{"formula": "amorphous GaZnO_x (Ga/Zn = 5/1)", "case": "Ga atom (bonded to 4 O at 1.81 to 1.90 Å), quenched structure 4, no defects", "xc": "LAK on r2SCAN geometries", "remark": "such values missed their lab check; a learned potential made the glass", "C_Q(⁷¹Ga) [MHz]": -19.2}
{"formula": "amorphous In-Ga-Zn oxide (In:Ga:Zn = 1:1:4)", "case": "Ga atom (bonded to 4 O and 1 H; to 5 O without the defect; 1.88 Å from the defect) at an O vacancy holding one H (charge +1; as H on metal; the missing O was bonded to 2 Ga and 2 Zn; nearest metals Ga at 1.8 Å, Ga at 1.9 Å, Zn at 2.5 Å, Zn at 2.7 Å and Zn at 3.3 Å)", "xc": "r²SCAN", "remark": "such values missed their lab check; a learned potential made the glass; includes a lasting rearrangement of the glass", "C_Q(⁷¹Ga) [MHz]": 17.0, "EFG asymmetry parameter η": 0.41}
{"formula": "amorphous 2:3:1 indium-gallium-zinc oxide", "case": "Ga atom (bonded to 4 O; 2.91 Å from the defect) at an O vacancy holding one H (charge -1; as H on metal; the missing O was bonded to 1 In and 2 Ga; nearest metals Ga at 1.7 Å, In at 1.8 Å, Ga at 2.1 Å, Ga at 3.0 Å and Ga at 3.5 Å)", "xc": "r²SCAN", "remark": "such values missed their lab check; a learned potential made the glass; the structure isn't a minimum in HSE06; metals trap two of the electrons, and in HSE06 such forms are almost never as stable as charge +1; includes a lasting rearrangement of the glass", "C_Q(⁷¹Ga) [MHz]": 19.5, "EFG asymmetry parameter η": 0.35}
{"formula": "amorphous 3:1:1 indium-gallium-zinc oxide", "case": "Ga atom (bonded to 5 O; 3.77 Å from the defect) at an O vacancy with one H 2.8 Å away (charge -1; as H on metal; the missing O was bonded to 3 In; the metals nearest to the vacant site are In at 1.6 Å, In at 1.8 Å, In at 2.3 Å, In at 3.2 Å and Ga at 3.6 Å)", "xc": "r²SCAN", "remark": "such values missed their lab check; a learned potential made the glass; it may ionize in a larger cell; metals trap two of the electrons, and in HSE06 such forms are almost never as stable as charge +1", "C_Q(⁷¹Ga) [MHz]": -25.1, "EFG asymmetry parameter η": 0.62}
{"formula": "amorphous InGaO_x (In/Ga = 1/2)", "case": "Ga atom (bonded to 5 O at 1.84 to 2.22 Å), quenched structure 5, no defects", "xc": "LAK on r2SCAN geometries", "remark": "such values missed their lab check; a learned potential made the glass", "C_Q(⁷¹Ga) [MHz]": -19.2}
{"formula": "amorphous GaZnO_x (Ga/Zn = 2/1)", "case": "Ga atom (bonded to 4 O; to 5 O without the defect; 2.59 Å from the defect) at an O vacancy (charge +2; the missing O was bonded to 3 Ga; nearest metals Ga at 2.1 Å, Ga at 2.1 Å, Ga at 2.6 Å, Ga at 2.8 Å and Zn at 2.9 Å)", "xc": "r²SCAN", "remark": "such values missed their lab check; a learned potential made the glass", "C_Q(⁷¹Ga) [MHz]": 14.2, "EFG asymmetry parameter η": 0.86}
{"formula": "a-InGaZnO₄", "case": "Ga atom (bonded to 4 O; 3.64 Å from the defect) at interstitial H (charge -1; as a hydroxyl; nearest metals Ga at 2.6 Å, Ga at 2.7 Å, In at 2.9 Å, Ga at 3.0 Å and Ga at 3.4 Å)", "xc": "LAK on r2SCAN geometries", "remark": "such values missed their lab check; a learned potential made the glass; metals trap two of the electrons, and in HSE06 such forms are almost never as stable as charge +1; includes a lasting rearrangement of the glass", "C_Q(⁷¹Ga) [MHz]": 17.9}
{"formula": "amorphous 2:1:3 indium-gallium-zinc oxide", "case": "Ga atom (bonded to 4 O at 1.80 to 1.88 Å), quenched structure 7, no defects", "xc": "LAK on r2SCAN geometries", "remark": "such values missed their lab check; a learned potential made the glass", "C_Q(⁷¹Ga) [MHz]": -13.3}
{"formula": "amorphous InGaO_x (In/Ga = 1/1)", "case": "Ga atom (neighbours O at 1.82, 1.84 and 1.89 Å; H at 1.58 Å; nearest metal Ga at 2.98 Å; 1.58 Å from the defect) at an O vacancy holding two H (charge +2; as one H on metal and a hydroxyl; the missing O was bonded to 2 In and 1 Ga; nearest metals Ga at 1.8 Å, In at 2.3 Å, In at 2.9 Å, In at 3.7 Å and Ga at 3.7 Å)", "xc": "r²SCAN", "remark": "such values missed their lab check; a learned potential made the glass", "C_Q(⁷¹Ga) [MHz]": -17.9, "EFG asymmetry parameter η": 0.78}
{"formula": "amorphous 1:4:1 indium-gallium-zinc oxide", "case": "Ga atom (bonded to 4 O; 3.91 Å from the defect) at an O vacancy (charge 0; the missing O was bonded to 1 In and 2 Ga; nearest metals In at 1.2 Å, Ga at 1.6 Å, Ga at 3.2 Å, Ga at 3.3 Å and Ga at 3.4 Å)", "xc": "r²SCAN", "remark": "such values missed their lab check; a learned potential made the glass; includes a lasting rearrangement of the glass", "C_Q(⁷¹Ga) [MHz]": -18.5, "EFG asymmetry parameter η": 0.10}
{"formula": "amorphous In-Ga oxide (In:Ga = 2:1)", "case": "Ga atom (bonded to 4 O at 1.81 to 1.85 Å), defect-free, quenched sample 6", "xc": "LAK on r2SCAN geometries", "remark": "such values missed their lab check; a learned potential made the glass; the sign means little, as η is near 1", "C_Q(⁷¹Ga) [MHz]": 12.1}
{"formula": "amorphous 1:2:1 indium-gallium-zinc oxide", "case": "Ga atom (bonded to 5 O; 2.51 Å from the defect) at interstitial H (charge +1; as a hydroxyl; nearest metals Zn at 2.4 Å, Ga at 2.5 Å, In at 2.7 Å, Zn at 2.8 Å and Zn at 2.9 Å)", "xc": "r²SCAN", "remark": "such values missed their lab check; a learned potential made the glass", "C_Q(⁷¹Ga) [MHz]": -12.9, "EFG asymmetry parameter η": 0.59}
{"formula": "amorphous 3:2:1 indium-gallium-zinc oxide", "case": "Ga atom (bonded to 5 O at 1.81 to 2.09 Å), quenched structure 4, no defects", "xc": "LAK on r2SCAN geometries", "remark": "such values missed their lab check; a learned potential made the glass", "C_Q(⁷¹Ga) [MHz]": -26.1}
{"formula": "a-Ga₂O₃", "case": "Ga atom (bonded to 5 O; 3.75 Å from the defect) at an O vacancy holding one H (charge -1; as H on metal; the missing O was bonded to 3 Ga; nearest metals Ga at 2.0 Å, Ga at 2.0 Å, Ga at 2.6 Å, Ga at 2.7 Å and Ga at 3.0 Å)", "xc": "r²SCAN", "remark": "such values missed their lab check; a learned potential made the glass; metals trap two of the electrons", "C_Q(⁷¹Ga) [MHz]": 20.3, "EFG asymmetry parameter η": 0.85}
{"formula": "amorphous GaZnO_x (Ga/Zn = 1/5)", "case": "Ga atom (with a share of the trapped electrons; neighbours O at 1.85, 1.93 and 1.96 Å; nearest metal Ga at 2.58 Å; 1.58 Å from the defect) at an O vacancy holding one H (charge -1; as H on metal; the missing O was bonded to 2 Ga and 1 Zn; nearest metals Ga at 1.4 Å, Ga at 1.6 Å, Zn at 1.7 Å, Zn at 3.2 Å and Zn at 3.3 Å)", "xc": "r²SCAN", "remark": "such values missed their lab check; a learned potential made the glass; it may ionize in a larger cell; metals trap two of the electrons, and in HSE06 such forms are almost never as stable as charge +1", "C_Q(⁷¹Ga) [MHz]": -28.2, "EFG asymmetry parameter η": 0.34}
{"formula": "amorphous InGaO_x (In/Ga = 1/5)", "case": "Ga atom (bonded to 4 O; to 5 O without the defect; 3.90 Å from the defect) at an O vacancy (charge +2; the missing O was bonded to 3 Ga; nearest metals Ga at 1.9 Å, Ga at 2.2 Å, Ga at 2.8 Å, Ga at 3.0 Å and Ga at 3.3 Å)", "xc": "HSE06 on r2SCAN geometries", "remark": "such values missed their lab check; a learned potential made the glass; includes a lasting rearrangement of the glass", "C_Q(⁷¹Ga) [MHz]": 19.9}
{"formula": "amorphous InGaO_x (In/Ga = 3/1)", "case": "Ga atom (bonded to 4 O at 1.79 to 1.89 Å), quenched structure 5, no defects", "xc": "r2SCAN with semicore states", "remark": "such values missed their lab check; a learned potential made the glass", "C_Q(⁷¹Ga) [MHz]": -16.2}
{"formula": "amorphous GaZnO_x (Ga/Zn = 1/2)", "case": "Ga atom (bonded to 4 O; 3.93 Å from the defect) at interstitial H (charge -1; as H on metal; nearest metals Ga at 1.7 Å, Zn at 1.7 Å, Ga at 2.6 Å, Zn at 2.9 Å and Zn at 3.3 Å)", "xc": "LAK on r2SCAN geometries", "remark": "such values missed their lab check; a learned potential made the glass; usually not the lowest form at this charge", "C_Q(⁷¹Ga) [MHz]": 18.1}
{"formula": "amorphous 2:1:1 indium-gallium-zinc oxide", "case": "Ga atom (neighbours O at 1.91, 1.93, 1.95 and 2.05 Å; H at 1.59 Å; nearest metal Ga at 3.00 Å; 1.59 Å from the defect) at an O vacancy holding one H (charge -1; as H on metal; the missing O was bonded to 1 In, 1 Ga and 1 Zn; nearest metals Zn at 1.5 Å, Ga at 1.8 Å, In at 2.0 Å, Ga at 2.7 Å and Zn at 3.5 Å)", "xc": "LAK on r2SCAN geometries", "remark": "such values missed their lab check; a learned potential made the glass; the structure isn't a minimum in HSE06; it may ionize in a larger cell; metals trap two of the electrons, and in HSE06 such forms are almost never as stable as charge +1; the sign means little, as η is near 1", "C_Q(⁷¹Ga) [MHz]": -16.0, "EFG asymmetry parameter η": 0.91}
{"formula": "amorphous GaZnO_x (Ga/Zn = 1/1)", "case": "Ga atom (neighbours O at 1.83, 1.86, 1.86 and 1.87 Å; nearest metal Ga at 2.91 Å; 2.4 Å from the defect) at interstitial H (charge +1; as a hydroxyl; nearest metals Ga at 2.4 Å, Zn at 2.4 Å, Ga at 2.7 Å, Ga at 2.7 Å and Zn at 2.9 Å)", "xc": "HSE06 on r2SCAN geometries", "remark": "such values missed their lab check; a learned potential made the glass; includes a lasting rearrangement of the glass", "C_Q(⁷¹Ga) [MHz]": -15.5, "EFG asymmetry parameter η": 0.82}
{"formula": "amorphous 1:3:2 indium-gallium-zinc oxide", "case": "Ga atom (bonded to 4 O; 3.44 Å from the defect) at interstitial H (charge +1; as a hydroxyl; nearest metals Ga at 2.4 Å, In at 2.5 Å, In at 2.5 Å, Zn at 2.7 Å and Ga at 2.9 Å)", "xc": "r²SCAN", "remark": "such values missed their lab check; a learned potential made the glass", "C_Q(⁷¹Ga) [MHz]": -11.9, "EFG asymmetry parameter η": 0.20}